Simulation summary

InGaZnO$_4$ in the amorphous phase, O atom (bonded to 1 In, 2 Ga and 1 Zn; 3.75 Å from the defect) at an O vacancy (charge 0; the missing O was bonded to 1 In, 1 Ga and 1 Zn; nearest metals In at 1.4 Å, Ga at 1.6 Å, Zn at 2.3 Å, Zn at 2.8 Å and Zn at 3.0 Å) by HSE06 on r2SCAN geometries (remark: such values missed their lab check; a learned potential made the glass) -> oxygen-17 quadrupolar coupling C_Q -3.44 MHz